Simulation summary

orthorhombic VB₄ in Immm, cell parameters taken from MnB₄
functional: DFT (PBEsol)
average DOS within approximately ±0.2 eV of the Fermi level: 0.300 states/eV per atom